Computed values

Crystal, System, Theory, "Mean distance from Si to 4 Ga neighbours (for the defect's Si, 64-site cell, one k-point) [Å]"
ZB gallium(III) arsenide, "Se_As-Si_As, Cs geometry, charge q = 0", RPBE at r2SCAN's lattice, 2.364